crystal; case; theory; remark; result
methyl-functionalized amorphous SiO₂ (model of SiOCH) with 2.8 Si-CH₃/nm² and 1.4 OH/nm²; "reaction O-H* + Ru(EtCp)2 → O-Ru(EtCp)* + EtCpH (Ru(EtCp)2 = bis(ethylcyclopentadienyl)ruthenium) at a full inhibitor layer of acetic acid (bound by AcOH + OH* → C2H3O2* + H2O; 0.7 per nm²), 1.45 nm² periodic slab model"; r2SCAN+rVV10; "one patch of a glass that a learned potential made; the slab may have a lower form"; "reacting H-C distance at the transition state 1.36 angstrom; reacting Ru-O distance at the transition state 2.15 angstrom; reacting O-H distance at the transition state 1.24 angstrom; TS Ru–C distance (reacting, shortest of 5) 2.17 angstrom; longest reacting Ru–C distance at the TS (of 5) 3.07 angstrom"
hydroxylated monoclinic ZrO₂ (1̄11) surface with a bridging OH density of 4.5 nm⁻²; "reaction O-H* + Ru(EtCp)2 → O-Ru(EtCp)* + EtCpH (Ru(EtCp)2 = bis(ethylcyclopentadienyl)ruthenium) at a full inhibitor layer of aniline (bound by aniline + OH* → C6H6N* + H2O; 2.3 per nm²), less one molecule per cell,, 1.33 nm² periodic slab model"; r2SCAN+rVV10; an unconfirmed saddle; "reacting H-C distance at the transition state 1.39 angstrom; reacting Ru-O distance at the transition state 2.12 angstrom; reacting O-H distance at the transition state 1.21 angstrom; TS Ru–C distance (reacting, shortest of 5) 2.20 angstrom; longest reacting Ru–C distance at the TS (of 5) 2.75 angstrom"
bare W(110) slab; "reaction [C6H5N]H* + HfCp2Me2 → [C6H5N]Hf(C5H5)2Me* + CH4 (HfCp2Me2 = bis(cyclopentadienyl)dimethylhafnium) at a full inhibitor layer of aniline (bound by aniline → C6H6N* + ½ H2; 2.0 per nm²), 1.48 nm² periodic slab model"; r2SCAN+rVV10; -; "reacting H-C distance at the transition state 1.45 angstrom; reacting Hf-N distance at the transition state 2.37 angstrom; reacting N-H distance at the transition state 1.29 angstrom; reacting Hf-C distance at the transition state 2.66 angstrom"
bare Ru(0001) slab; "reaction [C5H6O2]H* + RuCpEt(CO)2 → [C5H6O2]Ru(C5H5)(CO)2* + C2H6 (RuCpEt(CO)2 = dicarbonyl(cyclopentadienyl)(ethyl)ruthenium) at a full inhibitor layer of acetylacetone (enol) (bound by Hacac → C5H7O2* + ½ H2; 2.5 per nm²), 1.57 nm² periodic slab model"; r2SCAN+rVV10; -; "reacting H-C distance at the transition state 1.40 angstrom; reacting Ru-O distance at the transition state 3.44 angstrom; reacting O-H distance at the transition state 1.37 angstrom; reacting Ru-C distance at the transition state 2.43 angstrom"
a-Si₃N₄ with 4.3 NH₂/nm² and 4.3 NH/nm²; "reaction N-H* + Ru(C6H6)(chd) → N-Ru(C6H6)(chd·H)* (Ru(C6H6)(chd) = (benzene)(1,3-cyclohexadiene)ruthenium) at a full inhibitor layer of acetylacetone (enol) (bound by Hacac + NH2* → C5H7O2* + NH3; 3.4 per nm²), less one molecule per cell,, 1.16 nm² periodic slab model"; r2SCAN+rVV10; "a spectator ligand has slipped on or left its metal; an unconfirmed saddle; one patch of a glass that a learned potential made; the slab has a lower form"; "reacting H-C distance at the transition state 2.29 angstrom; reacting Ru-N distance at the transition state 2.20 angstrom; reacting N-H distance at the transition state 1.50 angstrom; reacting Ru-C distance at the transition state 2.23 angstrom"
amorphous TiO₂ surface with an OH density of 4.1 nm⁻²; "reaction O-H* + Ru(tmm)(CO)3 → O-Ru(CO)3(tmm·H)* (Ru(tmm)(CO)3 = tricarbonyl(trimethylenemethane)ruthenium) at a full inhibitor layer of 3-hexyne (bound by hexyne + H* → C6H11*; 2.7 per nm²), less one molecule per cell,, 1.46 nm² periodic slab model"; r2SCAN+rVV10; one patch of a glass that a learned potential made; "reacting H-C distance at the transition state 1.53 angstrom; reacting Ru-O distance at the transition state 2.23 angstrom; reacting O-H distance at the transition state 1.13 angstrom; reacting Ru-C distance at the transition state 3.33 angstrom"
bare Mo(110); "reaction [C6H5N]H* + AlEt3 → [C6H5N]AlEt2* + C2H6 (AlEt3 = triethylaluminium) at a full inhibitor layer of aniline (bound by aniline → C6H6N* + ½ H2; 2.6 per nm²), 1.54 nm² cell"; r2SCAN+rVV10; -; "reacting H-C distance at the transition state 1.51 angstrom; reacting Al-N distance at the transition state 1.97 angstrom; reacting N-H distance at the transition state 1.35 angstrom; reacting Al-C distance at the transition state 2.16 angstrom"
amorphous HfO2 with 6.7 OH per nm²; "reaction O-H* + Hf(MeCp)2Me(OMe) → O-Hf(MeCp)2(OMe)* + CH4 (Hf(MeCp)2Me(OMe) = methoxo(methyl)bis(methylcyclopentadienyl)hafnium) at a full inhibitor layer of bis(dimethylamino)dimethylsilane (bound by SiMe2(NMe2)2 + H* → SiC4H12N* + C2H7N; 1.7 per nm²), less one molecule per cell,, 1.19 nm² cell"; r2SCAN+rVV10; "a spectator ligand has slipped on or left its metal; one patch of a glass that a learned potential made"; "reacting H-C distance at the transition state 1.44 angstrom; reacting Hf-O distance at the transition state 2.14 angstrom; reacting O-H distance at the transition state 1.18 angstrom; reacting Hf-C distance at the transition state 2.61 angstrom"